Crystal; Space group; System; Method; Result
Co3S4; I41/amd; neutral Co-on-S antisite, 28-atom cell; PBEsol; "average outward relaxation of the first-neighbor shell around the defect 0.071 Å; maximum atomic displacement in the host lattice 0.083 Å"
ordered In₀.₄Ga₀.₆Sb(1 0 0); Imm2; 4.4 Å slab; HSE06; ionisation energy 5.26 eV